{"compound": "B2FeNb2", "space_group": "P4/mbm", "system": "neutral Fe-on-Nb antisite defect (Fe_Nb), 30-atom cell, from the pure elements", "method": "SCAN+rVV10", "remark": "doubtful: it includes the strain energy of another functional's geometry", "energy of formation [eV]": 2.05}
{"compound": "AlAuS2", "space_group": "P2/c", "system": "(010) slab, 3.5 Å film", "method": "HSE", "calculated E_g^dir [eV]": 2.892}
{"compound": "CaPd7", "space_group": "Fm-3m", "system": "neutral Pd-site vacancy (V_Pd) (next to 12 Pd), 32-atom cell", "method": "r²SCAN", "DOS within ~0.4 eV of E_F [states/eV per atom]": 1.082}
{"compound": "B6CLi", "space_group": "Amm2", "system": "neutral B-site vacancy (V_B) (site 2 of 5), 64-atom cell, from the pure elements", "method": "GGA-PBEsol", "energy of formation [eV]": 5.45}
{"compound": "ordered Ta1.6Nb0.4C", "space_group": "P-1", "system": "neutral Ta-site vacancy (V_Ta) (site 2 of 4), 30-atom cell, from the pure elements", "method": "r2SCAN+SOC", "remark": "doubtful: it includes the strain energy of another functional's geometry", "energy of formation [eV]": 5.44}
{"compound": "BeCN2", "space_group": "I-4m2", "system": "(100) surface, 11.8 Å film", "method": "HSE", "calculated E_g^dir [eV]": 5.515}
{"compound": "CdMg3S2Se2", "space_group": "Cmm2", "system": "neutral Se-on-S antisite defect (Se_S), 32-atom cell, from the pure elements", "method": "mBEEF", "energy of formation [eV]": 0.37}
{"compound": "InPdTi", "system": "thin film exposing the (10-10) face, about 8 Å thick, with Ga for the outermost In", "method": "LDA", "DOS within ~0.2 eV of E_F [states/eV per atom]": 0.981}
{"compound": "Ge2MgO6Sn", "space_group": "C2/c", "method": "HSE", "calculated bandgap [eV]": 3.23}
{"compound": "BiCuSr", "space_group": "R3m", "system": "Ag atom occupying a Cu lattice site (Ag_Cu) (7-fold site), 1 in 8", "method": "r²SCAN", "a-axis length [Å]": 4.647, "length of lattice vector c [Å]": 27.80, "average bond length at the dopant site (7 nearest neighbors) [Å]": 3.026, "per-atom volume change ΔV/V_0 [%]": 1.288}
{"compound": "layered LiNbO2", "system": "Zn atom occupying a Li lattice site (Zn_Li), 1 in 8", "method": "r²SCAN", "ΔE_sub [eV]": 4.54}
{"compound": "monoclinic Cu2S3Si", "system": "Sn atom occupying a Si lattice site (Sn_Si), 1 in 6", "method": "PET-MAD-S 1.6 (machine-learned potential)", "ΔE_sub [eV]": 0.91}
{"compound": "CdI2-type HfSe2", "system": "Mn atom occupying a Hf lattice site (Mn_Hf), 1 in 9", "method": "LDA", "net spin magnetisation per cell [Bohr magnetons]": 3, "maximum site-projected spin moment [Bohr magnetons]": 2.974}
{"compound": "ordered ZnS0.25Te0.75", "space_group": "P1", "system": "neutral Te-site vacancy (V_Te) (site 1 of 3), 32-atom cell", "method": "r²SCAN", "mean outward relaxation of the nearest neighbours around the defect [Å]": -0.189, "largest displacement of a host atom [Å]": 0.882}
{"compound": "AgIn2Nb", "space_group": "P4/mmm", "method": "HISS", "DOS within ~0.4 eV of E_F [states/eV per atom]": 0.209}
{"compound": "Ge2TaTi2", "space_group": "P4/mbm", "system": "(100) slab, 13.5 Å film", "method": "HSE", "calculated bandgap [eV]": 0.00}
{"compound": "ScInN2", "space_group": "R3m", "system": "O substituting for N (site 2 of 8), 1 in 24", "method": "r²SCAN", "ΔE_sub [eV]": -2.68}
{"compound": "AsRh6Sb3Sr", "space_group": "P-6m2", "system": "Pt atom occupying a Rh lattice site (Pt_Rh) (11-fold site), 1 in 18", "method": "GGA-PBEsol", "DOS within ~0.4 eV of E_F [states/eV per atom]": 0.469}
{"compound": "Ag2Al9Ca3", "space_group": "C2/m", "system": "neutral Ca-site vacancy (V_Ca) (12-fold site), 28-atom cell", "method": "HISS", "DOS within ~0.4 eV of E_F [states/eV per atom]": 0.228}
{"compound": "LaNiSiN", "space_group": "P4/nmm", "system": "neutral Ni vacancy, 32-atom cell, from the pure elements", "method": "r²SCAN", "energy of formation [eV]": 2.15}
{"compound": "TeTi3", "space_group": "Pm-3m", "system": "(111) slab, 9.4 Å film", "method": "GGA-PBEsol", "DOS within ~0.2 eV of E_F [states/eV per atom]": 1.175}
{"compound": "Mo3Se2Te6W", "space_group": "Cm", "system": "neutral Se-site vacancy (V_Se) (site 1 of 2), 24-atom cell, from the pure elements", "method": "optB88-vdW", "remark": "doubtful: it includes the strain energy of another functional's geometry", "energy of formation [eV]": 3.36}
{"compound": "F2O3Sr4", "space_group": "C2/m", "system": "(110) slab, 10.2 Å film", "method": "GGA-PBEsol", "surface formation energy [J m⁻²]": 1.12}
{"compound": "RbCaH2F", "space_group": "P4/mmm", "system": "Ba substituting for Rb, 1 in 6", "method": "AM05", "remark": "doubtful", "net spin magnetisation per cell [Bohr magnetons]": 0.332, "maximum site-projected spin moment [Bohr magnetons]": 0.018}
{"compound": "β-TaNO", "space_group": "P21/c", "system": "Sb substituting for N, 1 in 16", "method": "PET-OMat-S (machine-learned potential)", "ΔE_sub [eV]": 8.89}
{"compound": "MoSnTe4", "space_group": "P-6m2", "system": "neutral interstitial Sn (Sn_i), 24-atom cell, from the pure elements", "method": "vdW-DF3-opt2", "remark": "doubtful: it includes the strain energy of another functional's geometry", "energy of formation [eV]": 0.19}
{"compound": "TaRh2", "space_group": "I41/amd", "system": "(001) surface, 12.0 Å film", "method": "r2SCAN+SOC", "remark": "doubtful: it includes the strain energy of another functional's geometry", "surface formation energy [J m⁻²]": 2.81}
{"compound": "AlCr3Nb2", "space_group": "R-3m", "system": "neutral Nb-on-Cr antisite defect (Nb_Cr), 24-atom cell, from the pure elements", "method": "SCAN", "remark": "doubtful: it includes the strain energy of another functional's geometry", "energy of formation [eV]": 0.62}
{"compound": "scheelite-type O4RbRe", "method": "GGA-PBEsol", "mean atomic volume [Å³ per atom]": 18.7}
{"compound": "alpha-Bi2Rh", "system": "(010) slab, 6.8 Å film", "method": "MACE-MPA-0 (machine-learned potential)", "surface formation energy [J m⁻²]": 0.58}
{"compound": "Ti3Hf2C2N3", "space_group": "R-3m", "system": "neutral H interstitial, 40-atom cell, from the pure elements", "method": "GGA-PBEsol", "energy of formation [eV]": 1.37}
{"compound": "ScRh2Sn", "space_group": "P4/mmm", "method": "GGA-PBEsol", "C33 [GPa]": 224.7, "C44 [GPa]": 67.02, "ν_VRH": 0.339, "polycrystalline P-wave velocity [km/s]": 5.183, "v_t (polycrystal) [km/s]": 2.561, "Debye temperature derived from elastic moduli [K]": 338.4}